PBEsol gives the band of the antisymmetric Ge-H stretch of GeH3 bonded to Si (one mode per cell) at the reacting site before the step GeH3* → GeH* + H2(g) (at two bonded surface atoms (Si-GeH3 and Si-H)) on otherwise H-saturated Si(110) surface (cell area 1.3 nm²) (remark: not checked against measurements) an infrared intensity (per cell, field normal to the surface) of 0.0 km/mol. rev-vdW-DF2 gives the band of the Si-O stretch of OH bonded to Si (mixed with the motion of the slab's own bonds; one mode per cell) at the reacting site after the step O-H* + Hf(OMe)4 → O-Hf(OMe)3* + MeOH on Q³ α-cristobalite SiO2(101) surface (4.9 SiOH nm⁻²) (cell area 1.6 nm²) (remark: not checked against measurements; the product may have lower forms) an infrared intensity (per cell, field normal to the surface) of 40 km/mol.